Simulation summary

[GGA-PBEsol] Si3GeO8 [C2], neutral vacancy on the silicon sublattice (V_Si) (site 1 of 2), 24 atoms per supercell: net spin magnetisation per cell = 4 μB, largest on-site spin moment = 0.590 μB
[LAK] Rb3Cr2Cl9 [P63/mmc], Se substituting for Cl (4-fold site), 1 in 18 (remark: doubtful): net spin magnetisation per cell = 11 μB, largest on-site spin moment = 2.924 μB
[HSEsol] Sb2SeTe2 (010) surface [Cm], 8.4 Å thick film: conduction band minimum below the vacuum level = 3.99 eV
[GGA-PBE] Ni2MnGa, (100) slab, thickness ≈ 8 Å, indexed as {110} in the underlying tetragonal cell, Re substituted for the outermost Mn: work function = 4.87 eV
[HSE06@PBE] zircon-type hafnium orthosilicate (110) surface, 9.4 Å thick film: conduction band minimum below the vacuum level = 2.99 eV
[r2SCAN+D3(BJ)-ATM] tetragonal Sr2ZnMoO6, neutral vacancy on the oxygen sublattice (V_O) (6-fold site), 30 atoms per supercell: net spin magnetisation per cell = 2 μB, largest on-site spin moment = 0.474 μB
[r²SCAN] Os4Cd3Si3 [C2/m], neutral Cd vacancy (next to 4 Cd and 8 Os), 30-atom cell, from the pure elements: ΔEf = 0.11 eV
[GGA-PBEsol] CsKBr2 [P-3m1]: formation energy per atom = -1.86 eV atom⁻¹
[r²SCAN] In4Ga2P3As3 [Cm], neutral phosphorus antisite on the gallium site (P_Ga) (next to 1 As and 3 P), 36 atoms per supercell: mean radial shift ⟨Δr⟩ of the defect's first neighbours (negative if inward) = 0.025 Å, displacement d_max of the most displaced host atom = 0.293 Å
[GGA-PBE] HfZrAl6 (100) surface [I4mm], 4.0 Å thick film: DOS within ~0.2 eV of EF = 0.638 states/eV per atom
[revPBE] zirconium silicon sulfide [P4/nmm]: theoretical energy of the lowest unoccupied state relative to the highest occupied state = 0.000 eV
[PET-MAD-S 1.6 (machine-learned potential)] rock-salt barium sulphide (110) surface [Fm-3m], 13.7 Å thick film: E_surf = 0.75 J m-2